First-principles data

PBEsol run on Fe2CoPt6Ni3 in C2/m finished: volume = 13.1 Å^3/atom